Simulation summary

formula  system  functional  remark  energy as a hydroxyl beside two trapped electrons less that as a hydride (charge -1) [eV]
interstitial H in amorphous In2O3 (in cells of 150 atoms)  mean across sites  HSE06 (relaxed in HSE06)  a learned potential made the glass; not checked against measurements; some of its traps are shallow in r2SCAN, and may ionise in a larger cell  -0.31